Within B2GP-PLYP-D3(BJ)//ωB97X-D3(BJ), the gas-phase dissociation AsMe2(iPr) → AsMe2 + iPr (remark: not checked against measurements) is found to have a bond cleavage energy at 0 K of 2.50 eV.
the gas-phase dissociation RuH2F → RuHF + H was studied in B2GP-PLYP-D3(BJ)//ωB97X-D3(BJ) (remark: not checked against measurements; a species has a lower, rearranged form; a ground state's spin is unsure), where its bond cleavage energy at 0 K equals 2.26 eV.
Within PBE0-D3(BJ)//ωB97X-D3(BJ), the gas-phase dissociation As(OEt)2 → As(OEt) + OEt (remark: not checked against measurements; a structure keeps a stray imaginary mode) is found to have a bond cleavage energy at 0 K of 2.85 eV.
Within PBE0-D3(BJ)//ωB97X-D3(BJ), the splitting of a free COCl$_2$ molecule into neutral ClCO and Cl fragments (remark: not checked against measurements) is found to have a bond cleavage energy at 0 K of 3.31 eV.
Within PBE0-D3(BJ)//ωB97X-D3(BJ), the gas-phase dissociation MoCl5(NHMe) → MoCl5 + NHMe (remark: not checked against measurements) is found to have a bond cleavage energy at 0 K of 1.40 eV.
Within B2GP-PLYP-D3(BJ)//ωB97X-D3(BJ), the gas-phase dissociation Si(NCO)4 → Si(NCO)3 + NCO (remark: not checked against measurements) is found to have a bond cleavage energy at 0 K of 5.42 eV.
Within ωB97M-V//ωB97X-D3(BJ), the gas-phase dissociation GeFI3 → GeI3 + F (remark: not checked against measurements) is found to have a bond cleavage energy at 0 K of 4.78 eV.
Within ωB97M-V//ωB97X-D3(BJ), bond scission in a free AlCl₃(CO) molecule to form AlCl₃ and CO (remark: not checked against measurements) is found to have a bond cleavage energy at 0 K of 0.46 eV.
the gas-phase dissociation 2-C5F8 → CF3CFCCCF3 + F (parent molecule: octafluoro-2-pentyne) was studied in B2GP-PLYP-D3(BJ)//ωB97X-D3(BJ) (remark: not checked against measurements), where its bond cleavage energy at 0 K equals 4.38 eV.
the gas-phase dissociation Mn(MeCp) → Mn + MeCp was studied in B2GP-PLYP-D3(BJ)//ωB97X-D3(BJ) (remark: not checked against measurements), where its bond cleavage energy at 0 K equals 2.25 eV.
the gas-phase dissociation GaMe2(CH2SiMe3) → GaMe2 + CH2SiMe3 was studied in ωB97M-V//ωB97X-D3(BJ) (remark: not checked against measurements), where its bond cleavage energy at 0 K equals 3.30 eV.
Within PBE0-D3(BJ)//ωB97X-D3(BJ), the gas-phase dissociation SnClBr → SnBr + Cl (remark: not checked against measurements) is found to have a bond cleavage energy at 0 K of 3.88 eV.
the loss of PF$_3$ from IrH(PF$_3$)$_2$ to give IrH(PF$_3$) in the gas phase was studied in ωB97M-V//ωB97X-D3(BJ) (remark: not checked against measurements), where its bond cleavage energy at 0 K equals 1.95 eV.
Within B2GP-PLYP-D3(BJ)//ωB97X-D3(BJ), the reaction Si$_2$F$_6$(g) → 2 SiF$_3$(g) (parent molecule: hexafluorodisilane) (remark: not checked against measurements) is found to have a bond cleavage energy at 0 K of 3.62 eV.
the gas-phase dissociation RhOCl2 → RhCl2 + O was studied in PBE0-D3(BJ)//ωB97X-D3(BJ) (remark: not checked against measurements), where its bond cleavage energy at 0 K equals 3.37 eV.
Within ωB97M-V//ωB97X-D3(BJ), the gas-phase dissociation TiF3(NMe2) → TiF3 + NMe2 (remark: not checked against measurements) is found to have a bond cleavage energy at 0 K of 3.01 eV.
the dissociation of gaseous ClO into O and Cl atoms was studied in PBE0-D3(BJ)//ωB97X-D3(BJ) (remark: not checked against measurements), where its bond cleavage energy at 0 K equals 2.82 eV.
the gas-phase dissociation Ta(NtBu)Br3 → TaBr3 + NtBu was studied in r²SCAN-D4//ωB97X-D3(BJ) (remark: not checked against measurements; a ground state's spin is unsure), where its bond cleavage energy at 0 K equals 6.27 eV.
the gas-phase dissociation SnCl3(OPh) → SnCl2(OPh) + Cl was studied in PBE0-D3(BJ)//ωB97X-D3(BJ) (remark: not checked against measurements), where its bond cleavage energy at 0 K equals 3.27 eV.
Within r²SCAN-D4//ωB97X-D3(BJ), the gas-phase dissociation NHEt → NEt + H (parent molecule: ethylaminyl radical) (remark: not checked against measurements) is found to have a bond cleavage energy at 0 K of 3.57 eV.
the gas-phase dissociation P(NH2) → P + NH2 was studied in ωB97M-V//ωB97X-D3(BJ) (remark: not checked against measurements; a ground state's spin is unsure), where its bond cleavage energy at 0 K equals 3.22 eV.
Within CCSD(T)//ωB97X-D3(BJ), the splitting of a free H$_2$CS molecule into neutral HCS and H fragments (remark: not checked against measurements) is found to have a bond cleavage energy at 0 K of 3.90 eV.
the splitting of a free CoCl(CO) molecule into neutral Co(CO) and Cl fragments was studied in r²SCAN-D4//ωB97X-D3(BJ) (remark: not checked against measurements), where its bond cleavage energy at 0 K equals 4.69 eV.
Within B2GP-PLYP-D3(BJ)//ωB97X-D3(BJ), the gas-phase dissociation Ga(EtCp)Me2 → GaMe2 + EtCp (remark: not checked against measurements) is found to have a bond cleavage energy at 0 K of 3.04 eV.